DFT results

r2SCAN predicts that InLa [Pmma] has a plasma frequency of 2.12 eV, a Fermi velocity vF (rms) of 3.83 ×10⁵ m/s, a ρ0λ product of 44.6 ×10⁻¹⁶ Ω m², a lowest plasma frequency ωp of 2.00 eV, a max. plasma freq. of 2.35 eV and a ρλ product along the best axis of 36.0 ×10⁻¹⁶ Ω m².
r2SCAN gives ordered ScGa₂.₅Al₀.₅ [Pbam] a plasma frequency of 5.92 eV, a Fermi velocity vF (rms) of 7.69 ×10⁵ m/s, a ρ0λ product of 12.0 ×10⁻¹⁶ Ω m², a lowest plasma frequency ωp of 5.85 eV, a max. plasma freq. of 6.03 eV and a ρλ product along the best axis of 11.7 ×10⁻¹⁶ Ω m².
r2SCAN predicts that La2MgPd4Al3 [P-4m2] has a plasma frequency of 4.23 eV, a Fermi velocity vF (rms) of 4.48 ×10⁵ m/s, a ρ0λ product of 13.1 ×10⁻¹⁶ Ω m², a lowest plasma frequency ωp of 3.02 eV, a max. plasma freq. of 4.72 eV and a ρλ product along the best axis of 10.2 ×10⁻¹⁶ Ω m².
r2SCAN predicts that PtPdMg₄La₂ [Amm2] has a plasma frequency of 3.11 eV, a Fermi velocity vF (rms) of 4.00 ×10⁵ m/s, a ρ0λ product of 22.4 ×10⁻¹⁶ Ω m², a lowest plasma frequency ωp of 2.00 eV, a max. plasma freq. of 4.09 eV and a ρλ product along the best axis of 14.2 ×10⁻¹⁶ Ω m².
r2SCAN gives Al₂Ni₃Ti [P-3m1] a plasma frequency of 3.27 eV, a Fermi velocity vF (rms) of 3.05 ×10⁵ m/s, a ρ0λ product of 15.7 ×10⁻¹⁶ Ω m², a lowest plasma frequency ωp of 3.18 eV, a max. plasma freq. of 3.32 eV and a ρλ product along the best axis of 15.0 ×10⁻¹⁶ Ω m².
r2SCAN predicts that Ca4RuIn [C2/c] has a plasma frequency of 2.42 eV, a Fermi velocity vF (rms) of 4.01 ×10⁵ m/s, a ρ0λ product of 35.8 ×10⁻¹⁶ Ω m², a lowest plasma frequency ωp of 1.41 eV, a max. plasma freq. of 3.61 eV and a ρλ product along the best axis of 17.0 ×10⁻¹⁶ Ω m².
r2SCAN gives Au₂Y₇Se₂ [Imm2] a plasma frequency of 2.09 eV, a Fermi velocity vF (rms) of 2.87 ×10⁵ m/s, a ρ0λ product of 34.9 ×10⁻¹⁶ Ω m², a lowest plasma frequency ωp of 1.10 eV, a max. plasma freq. of 3.27 eV and a ρλ product along the best axis of 15.3 ×10⁻¹⁶ Ω m².
r2SCAN predicts that Pt₄IrLa₇ [Cm] has a plasma frequency of 2.27 eV, a Fermi velocity vF (rms) of 2.92 ×10⁵ m/s, a ρ0λ product of 29.8 ×10⁻¹⁶ Ω m², a lowest plasma frequency ωp of 2.05 eV, a max. plasma freq. of 2.51 eV and a ρλ product along the best axis of 25.0 ×10⁻¹⁶ Ω m².